Calculated properties

GeHfSe<sub>3</sub> (Pnma, no. 62); r²SCAN+rVV10; rigidity modulus: 16 GPa; modulus of elasticity: 40 GPa
(110) AgCuS<sub>4</sub>SiZn surface (I-4, no. 82), slab: large; the study of adsorption in HSE06+D4 (starting from r²SCAN's structures); HSE06-D4 adsorption energy of CO: -0.67 eV